Computed values

crystal	space group	system	method	remark	result
In2Ga5Sb7	I-4m2	-	HSE03+SOC	doubtful: the gap is so narrow that the bands may be crossed or inverted	theoretical VBM–CBM gap 0.1 eV
Be2Zn3Se4Te	Imm2	-	r2SCAN	-	wavenumber of the lowest-lying optical phonon at the Brillouin zone centre (negative if imaginary) 53.98 1/cm; ε∞ (isotropic average) 6.369; static refractive index n(0) averaged over directions 2.524
ordered BaTe0.75S0.25	Pm-3m	-	PBEsol	-	mean atomic volume 40 A^3/atom
Ca2AgY	P4mm	on the lattice of Ca2MgY	r2SCAN	doubtful	ρλ along the c-axis 14.43 10⁻¹⁶ Ω m²